According to DFT-HSE06, Cd1 Pt1 Y2 (space group Fm-3m) has a calculated band gap of 0.00 eV.
At the DFT-r2SCAN level, ordered Mg0.6Zn0.4O (space group C2/m) (+1.5% biaxial strain in the (010) plane) shows a lowest optical phonon at the zone centre (negative if imaginary) of 133.5 cm⁻¹.
According to DFT-PBEsol, Mg1 S3 Sn2 (space group Immm) has a formation energy of -0.75 eV per atom.
At the DFT-HSE06 level, Ni3 S1 (space group Cmcm) (on the lattice of Pd3S) shows a calculated band gap of 0.00 eV.
According to DFT-HSE06, Al3 Mn5 (space group Im-3m) (remark: without LO-TO splitting) has a highest zone-center phonon of 308 cm⁻¹.
According to MACE-MPA-0 (machine-learned potential), Au1 S2 Sc1 (space group R3m) has a shear modulus (Hill average) of 19.91 GPa, a Young's modulus (Hill average) of 55.43 GPa, an elastic constant C11 of 104.7 GPa, an elastic constant C12 of 65.50 GPa, an elastic constant C13 of 69.98 GPa and an elastic constant C33 of 169.1 GPa.
According to DFT (LDA), silver gallium selenide (space group P4_2/m) has a calculated band gap of 1.59 eV. In the lab, AgGaSe2 (chalcopyrite, I-42d) shows a band gap of 1.74 eV (direct).
According to mBJ, spinel magnesium orthogermanate (+3.6% uniaxial strain along [001], other dimensions held) has a calculated smallest direct gap of 5.100 eV. In experiments on Mg2GeO4 (spinel, Fd-3m), the optical gap is 5.1 eV (film, spectroscopic ellipsometry).
According to DFT-r2SCAN, Mg1 O3 Pt1 (space group R3c) has a formation energy of -1.57 eV per atom.
At the DFT-r2SCAN level, Cd6S3SeTe2 (space group C2/m) shows a calculated band gap of 0.00 eV.
At the rev-vdW-DF2 level, ordered Ba0.5Sr0.25Ca0.25 (space group F-43m) (remark: doubtful) shows a mean Fermi velocity of 2.074 10⁵ m/s.
According to r2SCAN+D3(BJ), ordered CaI0.5Cl1.5 (space group Cm) has a density of 2.742 g/cm³, a mean distance to the nearest neighbour of 2.799 Å, a lattice constant a of 25.20 Å, a lattice constant b of 4.194 Å, a lattice constant c of 7.220 Å and a β of the conventional cell of 95.75 °.
At the optB88-vdW level, Ag2 Br3 Cl2 Cs3 (space group I4/mmm) shows a volume of 37.3 Å³ per atom.
According to DFT-r2SCAN, Y2ScInN4 (space group P4/mmm) has a volume of 13.5 Å³ per atom.
According to TPSSh, tetragonal barium molybdate (-1.5% biaxial strain in the (001) plane) has a calculated smallest direct gap of 5.150 eV. In experiments on unstrained BaMoO4 (scheelite, I41/a), the optical gap is 4.3 eV (powder, solid-state synthesis at 900 C, crystallite size 154 nm, UV-Vis absorption).
At the DFT-r2SCAN level, Cd2 Mg3 S6 Zn1 (space group P1) shows a density of 3.348 g/cm³, a mean distance to the nearest neighbour of 2.417 Å, a lattice constant a of 6.947 Å, a lattice constant b of 6.954 Å, a lattice constant c of 6.967 Å and a mean distance from Zn to its 4 nearest neighbours of 2.355 Å.